Computed values

| crystal | symmetry | system | functional | remark | result |
|---|---|---|---|---|---|
| KCaClBr₂ | Cmcm, orthorhombic | - | rev-vdW-DF2 | - | calculated maximum bandgap in the neighbourhood of the Fermi energy 4.492 eV; calculated gap between the highest occupied and lowest unoccupied levels 4.492 eV |
| HfNb2N | P4/nmm | (101) surface, 9.3 Å film | r2SCAN+SOC | - | workfunction 3.88 eV |
| Zr₄GeP₂ | P2₁/m, monoclinic | neutral hydrogen interstitial defect, cell size N_atoms = 28 | r2SCAN | - | density of states N(E) averaged over approximately EF ± 0.4 eV 0.426 states/eV per atom |
| Cd₃S₂Se | Pmn2₁, orthorhombic | aluminum substitutional on cadmium (next to 4 S), 1 out of 12 | r2SCAN | - | lattice parameter a 4.220 angstrom; lattice parameter b 12.65 angstrom; c-axis length 5.908 angstrom; average bond length at the dopant site (4 nearest neighbors) 2.307 angstrom; relative change in mean atomic volume -0.731 % |
| Rb₃Lu₂ScPo₆ | C2/m, monoclinic | - | LC-ωPBE | - | polycrystalline shear modulus in the Voigt-Reuss-Hill approximation 18.40 GPa; Young's modulus E in the Hill approximation 45.84 GPa; Γ-point frequency of the computational cell's topmost phonon branch 202.7 1/cm; excess enthalpy over a mechanical mixture of R-3m RbScPo₂ and R-3m RbLuPo₂ 2.353 meV atom⁻¹; ν_VRH 0.246; longitudinal wave velocity of the polycrystalline aggregate 2.780 km s⁻¹ |
| Ca₂ZrPt₃Ge₄ | P-4m2, tetragonal | - | PBEsol | - | density of states N(E) averaged over approximately EF ± 0.4 eV 0.450 states/eV per atom; polycrystalline shear modulus in the Voigt-Reuss-Hill approximation 32.87 GPa; Young's modulus E in the Hill approximation 89.85 GPa; stiffness matrix element C11 141.6 GPa; stiffness matrix element C12 85.00 GPa; stiffness matrix element C13 99.63 GPa |
| KCNS | - | (010)-oriented slab, ~13 Å thick, outermost S replaced by Se | PBEsol | - | ⟨dNN⟩ 1.722 angstrom; thickness between the outermost atoms 12.40 angstrom; dNN between a substituted site and the rest of the film 1.780 angstrom |
| TiCoNi₂Al₂ | - | (010)-oriented slab, thickness ≈ 12 Å, indices referred to the ordered cell, Cu substituted for the outermost Al | r2SCAN | - | workfunction 4.61 eV |
| Ti₅Co₃Al₂(101) surface | P4/mmm, tetragonal | t_film = 11.3 Å | PBEsol | - | degree of spin polarisation around EF 0.70 %; highest spin magnetic moment among all atomic sites 0.576 Bohr magnetons |
| Mg₁₁InY₁₆Ga₄ | I4/mmm, tetragonal | - | r2SCAN+rVV10 | - | density of states N(E) averaged over approximately EF ± 0.4 eV 0.772 states/eV per atom |
| YNiIn(10-10) surface | P-62m, hexagonal | t_film = 19.1 Å | PBEsol | - | workfunction 3.33 eV |
| TaNb2 | I4/mmm | (001) surface, 9.8 Å film | HISS+SOC | - | density of states N(E) averaged over approximately EF ± 0.2 eV 0.661 states/eV per atom |
| Ta2WB2 | - | (100) film, about 12 Å thick (on the ordered crystal's own axes) | r2SCAN | - | density of states N(E) averaged over approximately EF ± 0.2 eV 0.432 states/eV per atom |
| AgHgF₆ | P-1, triclinic | neutral mercury-site vacancy, cell size N_atoms = 32 | MVS | - | density of states N(E) averaged over approximately EF ± 0.4 eV 0.261 states/eV per atom |
| Zr₂Mo₃WO₁₆ | P1, triclinic | - | r2SCAN | - | median ħω of optical transitions 7.089 eV; excess enthalpy over a mechanical mixture of C2/c ZrMo₂O₈ and C2/c ZrW₂O₈ 0.697 meV atom⁻¹ |
| MgZrTiO5 | Cm | neutral Ti-on-Zr antisite (site 1 of 2), 48-atom cell | HSE06 | - | calculated maximum bandgap in the neighbourhood of the Fermi energy 4.720 eV; calculated gap between the highest occupied and lowest unoccupied levels 4.720 eV |
| ScRh4 | I4/m | (110) surface, 12.9 Å film | rev-vdW-DF2 | doubtful: it includes the strain energy of another functional's geometry | specific surface energy 2.81 J/m^2 |
| gahnite (ZnAl₂O₄) | - | calcium substitutional on zinc, 1 out of 8 | PBEsol | - | substitutional energy -2.12 eV |
| Ag₃Cu | P4/nmm, tetragonal | cadmium substitutional on silver (site 3 of 3), 1 out of 24 | r2SCAN+SOC | doubtful: it includes the strain energy of another functional's geometry | substitutional energy -0.22 eV |
| Hf₂TaSi₂(100) surface | P4/mbm, tetragonal | t_film = 16.9 Å | LDA | doubtful: it includes the strain energy of another functional's geometry | specific surface energy 2.99 J/m^2 |
| Mg₆Ir | Cmcm, orthorhombic | neutral iridium on the magnesium site (next to 2 Ir and 7 Mg), cell size N_atoms = 42 | LDA | - | density of states N(E) averaged over approximately EF ± 0.4 eV 0.449 states/eV per atom |
| BaHfAs₂(11-20) surface | R-3m, rhombohedral | t_film = 6.0 Å | PBEsol | - | density of states N(E) averaged over approximately EF ± 0.2 eV 0.655 states/eV per atom |
| SbAt₃ | R-3, rhombohedral | atomically thin sheet, 1-layer | optB88-vdW | - | calculated minimum direct band gap 1.885 eV |
| FePt₂Zn | P4/mmm, tetragonal | - | LDA | - | net magnetic moment μ 0.83 μB per atom |
| La₃YO₆ | Cm, monoclinic | - | PBEsol | doubtful | harmonic mean of the directional hole effective masses 2.229 m0 |
| Cr3Si-type Mo₃Al | - | chromium substitutional on molybdenum, 1 out of 24 | r2SCAN | - | lattice parameter a 4.933 angstrom; average bond length at the dopant site (14 nearest neighbors) 2.847 angstrom; relative change in mean atomic volume -0.780 % |
| Nb₃V₄Sn₂(11-20) surface | P-3m1, trigonal | t_film = 6.7 Å | PBEsol | - | density of states N(E) averaged over approximately EF ± 0.2 eV 1.228 states/eV per atom |
| La₅Sn₂Ge(010) surface | Pbam, orthorhombic | t_film = 12.7 Å | r2SCAN | - | specific surface energy 0.92 J/m^2 |
| Cu₇GaSi₂(100) surface | I4/mmm, tetragonal | t_film = 5.9 Å | r2SCAN | doubtful: the cells may differ in a second way, such as a distortion that only some of them made, so their differences needn't come from the stated change | specific surface energy 1.26 J/m^2 |
| SrCaSn₆ | R-3m, rhombohedral | - | r2SCAN | - | cell volume per atom 28.7 Å³/atom |
| Co2CuAl2 | R-3m | Pt substituting for Co, 1 in 14 | r2SCAN+rVV10 | - | substitutional energy -1.22 eV |
| Na₄AgCl₅(11-20) surface | R-3m, rhombohedral | t_film = 4.0 Å | r2SCAN | - | E_vac − E_CBM 2.20 eV |